Computed values

DD-PBE0 on HSE06 geometries predicts that substitutional silicon on the aluminum site adjacent to substitutional silicon on the aluminum site in α-aluminum(III) oxide (charge +1, spin 1/2, about C1 symmetry, nucleus: O with 1 Si at 1.73 Å and 3 Al at 1.89 to 2.07 Å, 1.73 Å from the atom with the most spin) (remark: this charge is never the stable one; the sign means little, as η is near 1) has an oxygen-17 quadrupole coupling constant (QCC) of -2.99 MHz.
r2SCAN on HSE06 geometries gives substitutional titanium on the hafnium site adjacent to substitutional fluorine on the oxygen site in ferroelectric orthorhombic hafnium(IV) oxide (charge -1, spin 1, on the O site with 3 Hf at a mean 2.10 Å, about C1 symmetry, nucleus: O with 3 Hf at 2.09 to 2.18 Å and 1 Ti at 2.23 Å, 2.23 Å from the atom with the most spin) (remark: the electron may be partly the host's own) an oxygen-17 quadrupole coupling constant (QCC) of -1.20 MHz and a ∫(ρ↑ − ρ↓) dV over the atom's Voronoi cell of 0.037 electrons.
r2SCAN on HSE06 geometries gives substitutional carbon on the oxygen site adjacent to substitutional aluminum on the zirconium site in HfZrO4 (hafnium zirconate) (Pc) (polar orthorhombic phase, Hf and Zr in alternate (001) planes, charge 0, spin 1/2, on the O site with 1 Hf and 2 Zr at a mean 2.11 Å, about C1 symmetry, nucleus: O with 2 Hf at 2.03 to 2.14 Å and 1 Zr at 2.09 Å, 2.73 Å from the atom with the most spin) an oxygen-17 quadrupole coupling constant (QCC) of 1.30 MHz and a ∫(ρ↑ − ρ↓) dV over the atom's Voronoi cell of 0.029 electrons.
r2SCAN on HSE06 geometries gives substitutional barium on the zirconium site in monoclinic zirconium(IV) oxide (P21/c) (charge -1, spin 1/2, about C1 symmetry, nucleus: O with 2 Zr at 2.01 to 2.08 Å, 1 O at 2.05 Å and 1 Ba at 2.46 Å, 2.05 Å from the atom with the most spin) (remark: this charge is never the stable one) an oxygen-17 quadrupole coupling constant (QCC) of -6.32 MHz and a ∫(ρ↑ − ρ↓) dV over the atom's Voronoi cell of 0.431 electrons.